Simulation summary

Crystal & Space group & Theory & Bulk modulus [GPa] \\
\hline
orthorhombic PtCuBiS$_2$ & #36 & r²SCAN & 97 \\
tetragonal AlCo$_4$Mn$_3$ & #139 & r2SCAN+rVV10 & 209 \\
rhombohedral palladium(II) selenide & #166 & r2SCAN+rVV10 & 68 \\
BiGaO2 & P63/mmc & r²SCAN & 143 \\
K2Cu2Te5 & Cmcm & r²SCAN & 25 \\
Mn3Co20B6 & Fm-3m & r²SCAN & 204 \\
Ti2CN & R-3m & r²SCAN & 281 \\
Hf4Co2In5 & P2/m & r²SCAN & 105 \\